compound; symmetry; case; method; remark; highest zone-center phonon [cm⁻¹]
monoclinic GaHg2CuTe3S; Cm, monoclinic; under biaxial strain of +3.6% in the (001) plane; r2SCAN; without LO-TO splitting; 277